DFT results

compound  symmetry  system  theory  computed Eg [eV]
Ag2AuS2  I4/mmm  (1 0 1) facet, d_slab = 3.6 Å  vdW-DF-C09  0.00
Ni2Fe  P-62m  (10-10) facet, d_slab = 5.9 Å  PBEsol  0.00
PtMg2Sr  Cmcm  (0 0 1) facet, d_slab = 4.1 Å  v2-sregTM  0.00
CaLa3Pt2  Pmc21  (110) surface, 13.0 Å film  HSE06  0.00
ZnPo  F-43m  (110) surface, 6.7 Å film  HISS  1.98
LaIrRhSb2  P4/nmm  (100) surface, 4.6 Å film  HSE06  0.00
YIr4Ga6  I-42m  -  HISS  0.00
Fe3MnNb4  Im-3m  -  PBEsol+DMFT  0.00